Simulation summary

Calculations on Al–F scission in adsorbed Al(CH3CH(CH2)CH3)3F yielding surface-bound Al(CH3CH(CH2)CH3)3 and F fragments on Al/Ru-terminated RuAl(110) with optB88-vdW//rev-vdW-DF2 (remark: this method puts whole depositions too far uphill) yield a reaction energy at infinite separation of the adsorbed species of -0.04 eV. Calculations on near-interface N_O plus F in an a-Al2O3/a-InGaZnO4 stack (distance from interface 1 into the amorphous InGaZnO4: 2.5 Å) with r2SCAN meta-GGA (remark: one site in one model; includes a wider rearrangement of the stack; its depth differs with its charge; not checked against measurements) yield an E_b(F) at constant q = +3 (vs. free F atom, E_b > 0 means bound) of 4.75 eV. Calculations on the reaction CH3CH(CH3)OH* → CH3CH(CH3)O* + H* on Ru(0001) precovered with 1.3 DMPD per nm² (1.59 nm² cell, dmpd: 2,4-dimethylpentadienyl) with RPBE//rev-vdW-DF2 (remark: the reactant is unbound in this method, so this means little) yield an activation energy from the adsorbed reactant of 0.73 eV. Calculations on the reaction O-H* + SiCl4 → O-SiCl3* + HCl (first ligand exchange) on hydroxylated w-ZnO(0001) with 5.6 bridging OH nm⁻² (cell area 1.08 nm²) with rev-vdW-DF2//r2SCAN+rVV10 (remark: not checked against measurements; other bonds change too; the polar slab has an unscreened field) yield an E_rxn (non-interacting reactants to non-interacting products) of -0.93 eV. With rev-vdW-DF2, we obtain for an ordered monolayer of the phosphonic acid C8H19O3P (R-PO(OH)2 → RPO3H* + ½ H2, R = octyl) on (110) face of bare niobium (Γ = 3.72 molecules nm⁻², 2/cell) a no. of gauche bonds in tails of 0 per cell, an average number of bonds to the surface of 3 per molecule and an avg. bond length, adsorbate O to substrate Nb of 2.26 angstrom. With r2SCAN+rVV10, we obtain for a short-circuited Rh(110)/ZrO2(001)/Rh(110) capacitor with a monoclinic (P21/c) film (8 cation planes thick, clamped to the polar phase's lattice, twofold axis a along the polar phase's long axis, fcc Rh strained to fit the film, abrupt single-domain model, at the narrower of its two interfaces) (remark: not checked against measurements) a d(outermost film cations–first electrode plane) of 2.60 angstrom, a first-layer buckling of the electrode of 0.19 angstrom, a total Bader charge in the interface-side half of the electrode slab of 0.08 e/nm², a ⟨q_Bader⟩ of the film's outermost O atoms of -1.20 e and a max. height of film O above the film's terminating cation layer of 1.17 angstrom. With HSE06 on r2SCAN geometries, we obtain for an O atom (bonded to 1 In, 1 Ga and 2 Zn; 2.64 Å from the defect) at an O vacancy with two H 3.6 and 3.9 Å away (charge +2; as one H on metal and a hydroxyl; the missing O was bonded to 1 In and 3 Zn; the metals nearest to the vacant site are Zn at 1.7 Å, Zn at 2.2 Å, Zn at 2.2 Å, In at 2.5 Å and Zn at 3.0 Å) in amorphous In-Ga-Zn-O (In:Ga:Zn = 2:1:3) (remark: such values missed their lab check; a learned potential made the glass) a ¹⁷O NMR quadrupolar coupling parameter C_Q of 3.41 MHz. With r2SCAN+rVV10//rev-vdW-DF2, we obtain for CH3N* → CH2N* + H* on Al/Cu-terminated θ-CuAl2(101) (remark: not checked against measurements) a reaction energy at infinite separation of the adsorbed species of 0.41 eV.